Calculated properties

Q: What does TPSS give for CaSn2O3 [Pnma] (remark: doubtful: it includes the strain energy of another functional's geometry)?
A: The ΔHf is -1.94 eV atom⁻¹.

Task: estimate the hybrid DFT (HSE06) result for Ge_Si in Ta2RuSi2 [C2/m] (1 in every 12 substituted).
Answer: calculated HOMO-LUMO energy gap ΔEHL 0.031 eV

Q: What does HSEsol give for the (11-20) face of TlCdSbCl6 [P312] (t_film = 10.2 Å)?
A: The ionisation energy is 7.55 eV.

Task: estimate the DFT-PBEsol result for the (10-10) face of Sr2Ag6In [P-3m1] (t_film = 15.9 Å).
Answer: surface energy per unit area 0.72 J m-2

Task: estimate the optPBE-vdW result for the (100) face of Pt2PdNi6 [P4_2/mnm] (t_film = 3.8 Å).
Answer: DOS near EF (about ±0.2 eV) 1.615 states/eV per atom, spin polarization ratio near the Fermi energy -68.79 % and largest local magnetic moment (spin contribution) 0.915 μ_B

Q: What does DFT (LDA) give for an isolated sheet of delta-GaSe [P6_3mc] (2-layer)?
A: The electron affinity χ is 4.06 eV.
Experiment gives GaSe (phase not stated) an electron affinity of 3.35 eV.

Task: estimate the LDA+U+SOC result for a (110) film of SrLa2 (about 8 Å thick, with Eu for the outermost Sr).
Answer: net magnetic moment μ 1.64 μ_B/atom

Q: What does hybrid DFT (HSE06) give for the (10-10) face of SnAs [P6_3/mmc] (t_film = 6.9 Å)?
A: The electron work function is 4.83 eV.

Q: What does DFT-PBEsol give for neutral Se_S in Cd2HgS2Se [I-4m2] (30-site supercell, all Δμ = 0 relative to the elemental phases)?
A: The energy of formation is 0.09 eV.

Q: What does DFT (r2SCAN) give for the (010) face of SrYCuS3 [P2_1/m] (t_film = 5.8 Å)?
A: The ionisation energy is 4.57 eV.

Q: What does DFT (r2SCAN) give for Al substituting for Ge in La4GeTe3 [Cmmm] (1 in 4)?
A: The DOS near EF (about ±0.4 eV) is 0.460 states/eV per atom.

Task: estimate the hybrid DFT (HSE06) result for Sr substituting for Ba (next to 2 Ga and 6 Pt) in Ba3Pt3Ga [P-1] (1 in 12).
Answer: DOS near EF (about ±0.4 eV) 0.376 states/eV per atom

Q: What does HSE06+D3 give for an isolated sheet of As2O3 [C2] (3-layer)?
A: The ionisation energy is 6.60 eV.

Task: estimate the mBEEF result for P_Si (site 1 of 8) in SnSi8C [P1] (1 in every 32 substituted).
Answer: calculated HOMO-LUMO energy gap ΔEHL 0.000 eV

Task: estimate the DFT (r2SCAN) result for Ge substituting for C (next to 3 Nb and 1 Si) in ZrNb2Si2C5 [P3m1] (1 in 20).
Answer: a-axis lattice constant 3.314 Å, lattice constant c 14.07 Å, ⟨dNN⟩ (dopant site, 4-fold coordination) 2.454 Å and relative change in volume per atom 2.570 %

Q: What does hybrid DFT (HSE06) give for the (11-20) face of La2Y3 [R-3m] (t_film = 7.2 Å) (remark: doubtful: it includes the strain energy of another functional's geometry)?
A: The surface energy per unit area is 0.98 J m-2.